Simulation summary

* Au₃Sb₂, film with its surfaces parallel to the (0001) planes, thickness ≈ 8 Å, Pt substituted for the outermost Au: HISS electron work function 4.70 eV
* Pd₄AuSn in C2/m, monoclinic: PET-OMAD-S (machine-learned potential) modulus of rigidity (Hill average) 47.04 GPa, Young's modulus E in the Hill approximation 129.2 GPa, Hill-averaged Poisson ratio 0.374, polycrystalline longitudinal elastic wave velocity v_l 4.223 km s⁻¹, polycrystalline transverse sound velocity 1.895 km s⁻¹, Debye temperature (elastic) 254.4 K
* Hf₄V₄SiGe₃ in Amm2, orthorhombic: r²SCAN density of states within about 0.4 eV of the Fermi energy 0.512 states/eV per atom, alloy formation enthalpy from the I4/mmm parent compounds HfVGe and HfVSi -0.858 meV atom⁻¹
* TaNb₂Mo₃(100) surface in Cmm2, orthorhombic, 9.6 Å thick: PBEsol electron work function 3.89 eV
* Mn₃C₂ in R-3c, rhombohedral: PET-OMat-S (machine-learned potential) B_0 193 GPa
* Sr₂CoB₂O₆ in C2/m, monoclinic, lutetium-for-strontium substitution, sublattice concentration 1/6: r²SCAN+rVV10 (remark: not the ground state) total magnetization of the cell 8 Bohr magnetons, largest on-site spin moment 2.482 Bohr magnetons
* CoPd₂ in I4/mmm, tetragonal: HSE06 net magnetic moment μ 0.93 Bohr magnetons per atom
* Pt₂Pd₃ in I4/mmm, tetragonal, neutral palladium vacancy (next to 8 Pd and 4 Pt), supercell of 25 atoms, under palladium-rich conditions: r²SCAN formation energy E_f 1.17 eV
* PbSnSe₂ in R3m, rhombohedral, isolated sheet, 1 monolayer: HISS (remark: doubtful) ionization energy 6.35 eV
* TaFeGe(11-20) surface in P6₃mc, hexagonal, 6.1 Å thick: HSE06 calculated energy gap 0.00 eV
* blue gold (AuIn₂), manganese-for-indium substitution, sublattice concentration 1/16: r²SCAN lattice parameter a 6.543 Å, average of the 4 shortest interatomic distances from the doping site 2.787 Å, lattice volume change on a per-atom basis -1.001 %
* Ba₂Ag in P31m, trigonal, neutral barium vacancy (4-fold site), supercell of 27 atoms, under barium-rich conditions: PET-MAD-S 1.6 (machine-learned potential) formation energy E_f 0.93 eV